Computed values

Compound & Symmetry & System & Theory & Remark & Specific surface energy [J m-2] \\
\hline
CoNi$_2$Te$_2$ (cobalt nickel telluride) & No. 72 & (010) surface, 5.2 Å slab & r²SCAN+rVV10 & doubtful: it includes the strain energy of another functional's geometry & 0.6 \\